{"compound": "gas-phase reaction SiH4 + NH3 → SiH3(NH2) + H2", "method": "PBE0-D3(BJ)", "remark": "not checked against measurements; the barrier from the reactants' complex may be much higher", "enthalpy of activation at 298 K (one step, relative to separated reactants) [kJ mol⁻¹]": 156.2, "S(TS) − ΣS(separated reactants) at 298 K and 1 bar, one step [J/(mol K)]": -125}
{"compound": "Al(CH₃CH(CH₂)CH₃)3Cl* → Al(CH₃CH(CH₂)CH₃)3* + Cl* on the Al-terminated θ-CuAl₂(001) surface", "method": "RPBE//rev-vdW-DF2", "remark": "this method puts whole depositions too far uphill", "reaction energy with each species adsorbed separately [eV]": 0.13}
{"compound": "Si(100)-(2×1):H with one H per dimer atom", "system": "reaction Hf(NEtMe)4 → Hf(NEtMe)3* + NEtMe* (opening one of the surface's Si-Si bonds; Hf(NEtMe)4 = tetrakis(ethylmethylamido)hafnium), at a gas pressure of 10 Pa, in a 1.18 nm² simulation cell", "method": "transition-state theory on HSE06-D3(BJ)//r2SCAN+rVV10", "remark": "r2SCAN+rVV10 missed its lab check on sticking probabilities; crowded by its periodic images; with estimated vibrations", "log10 of the surface reaction rate constant relative to the adsorbed state, k in s⁻¹, T = 250 °C": 0.1}
{"compound": "amorphous phase of In-Ga-Zn-O with 2:2:1 cation stoichiometry", "system": "O atom (bonded to 2 In, 1 Ga and 1 Zn at 1.94 to 2.34 Å), melt-quench model no. 1, without defects", "method": "LAK on r2SCAN geometries", "remark": "such values missed their lab check; a learned potential made the glass; the sign means little, as η is near 1", "NQCC C_Q for ¹⁷O [MHz]": -3.39}